Calculations on an unsupported 8-cation-layer (101) slab cleaved from ferroelectric o-Hf0.5Zr0.5O2 (Pca21) (polar direction c, Hf/Zr/Hf/Zr plane sequence, each surface loses 3 O and gains as many NH per 37 Å² cell) with LDA on r2SCAN+rVV10 geometries (remark: not checked against measurements; includes the effect of the field from its faces' net charge; the bare film is only metastable; it may have no barrier to the lower form; only metastable) yield a substitution energy relative to the clean slab, per O replaced by NH, with NH3 as reactant and H2O as by-product (negative if exothermic) of 0.904 eV.